Simulation summary

Mo (110), bare, reaction GaMe3 → C3H8Ga* + H* (by C-H scission; GaMe3 = trimethylgallium) at a full inhibitor layer of (dimethylamino)trimethylsilane (bound by SiMe3(NMe2) → SiC5H14N* + ½ H2; 2.0 per nm²), 1.54 nm² cell | r²SCAN+rVV10 (remark: not checked against measurements; other bonds change too; the inhibitors move aside, over an unknown barrier; the top may be a constrained point on the way into the layer) | transition-state energy (relative to the separated reactants): 0.17 eV | shift of the transition-state energy by the inhibitor (inhibited less uninhibited surface, each at its best site): 1.67 eV